DFT results

Mg<sub>7</sub>Ga in Fm-3m
functional: phonons alone in r2SCAN, at 300 K
electron mean free path λ at 300 K (r2SCAN, with any SOC correction): 13.4 nm
ρ<sub>ph</sub>(300 K) from r2SCAN with any SOC correction: 7.34 μΩ·cm

LaIrAs in I41md, gap: HSE06, wavelength: 193, period: 100, width: 30, height: 150
functional: Meep, on r2SCAN
WGP extinction ratio at 193 nm: 24.8 dB
wire-grid transmittance T at λ = 193 nm: 29 %

PdS<sub>2</sub>Cl<sub>6</sub> in P-1
functional: HSE06
calculated minimum direct band gap: 2.86 eV

Ca<sub>5</sub>Al<sub>2</sub>Bi<sub>6</sub> in Pbam
functional: r2SCAN+rVV10
bulk elastic modulus: 38 GPa

CaAg2O4 in I41/a, temperature: 300, mass of: Ca, mass: 200.6
functional: Boltzmann equation in r2SCAN+U, with Ca's mass set to 200.6
average lattice thermal conductivity at 300 K (BTE, r2SCAN+U) with the atomic mass of one element changed: 8.05 W/m-K
lattice thermal conductivity along the most conductive direction at 300 K from the Boltzmann transport equation (r2SCAN+U, atomic mass of one element changed): 8.63 W/m-K
lattice thermal conductivity along the least conductive direction at 300 K (BTE, r2SCAN+U, atomic mass of one element modified): 7.76 W/m-K
max/min anisotropy of κ<sub>lat</sub> at 300 K from the r2SCAN+U phonon BTE with mass substitution on one element: 1.11
average isotopically pure lattice thermal conductivity at 300 K (BTE, r2SCAN+U, atomic mass of one element modified): 8.18 W/m-K
mean relative phonon linewidth at 300 K (BTE, r2SCAN+U, one element's mass changed): 1.06 %

SrFeIrO<sub>6</sub> in P312, (10-11) facet
functional: r2SCAN
surface energy σ: 0.8 J/m2

HfGeTe4 in Cmc21, (010) surface
functional: r2SCAN+rVV10
surface energy σ: 0.2 J/m2

monoclinic GaAlO<sub>3</sub>
functional: r2SCAN
crystallographic density D<sub>x</sub>: 4.89 g/cm^3
energy relative to the most stable decomposition products: 2 meV/atom
cohesive energy: 5.69 eV per atom

CsFeSiO4 in Pna21
functional: time-dependent r2SCAN
main EELS peak energy (TDDFT): 23.0 eV

Gd<sub>5</sub>Ru<sub>2</sub>O<sub>12</sub> in C2/m
functional: Boltzmann equation in r2SCAN
remark: without scattering by spins
lattice thermal conductivity anisotropy ratio κ<sub>max</sub>/κ<sub>min</sub> at 300 K (BTE, r2SCAN): 1.42
300 K lattice thermal conductivity (LTC) in the lowest-κ direction from r2SCAN Boltzmann transport calculations: 8.10 W/m-K
mean phonon thermal conductivity at 300 K calculated with the r2SCAN functional: 9.52 W/m-K

Y2PS in R-3m, (10-17) surface
functional: r2SCAN
surface energy σ: 1.1 J/m2

Li11TiP5 in Cm
functional: r2SCAN
net spin moment: 0.0 μB/atom